{"compound": "Cu4Ag3", "space_group": "I4/mmm", "method": "r²SCAN", "magnetic moment [Bohr magnetons per atom]": 0.00}
{"compound": "Ni8Sn7Ge(BO3)16", "space_group": "R-3", "method": "r2SCAN+U", "remark": "the magnetic order is undecided", "magnetic moment [Bohr magnetons per atom]": 0.00}
{"compound": "Ni3RhAl4", "space_group": "P4/mmm", "method": "r²SCAN", "magnetic moment [Bohr magnetons per atom]": 0.00}
{"compound": "Ba3PtO4", "space_group": "I4/mmm", "method": "r2SCAN+rVV10", "magnetic moment [Bohr magnetons per atom]": 0.00}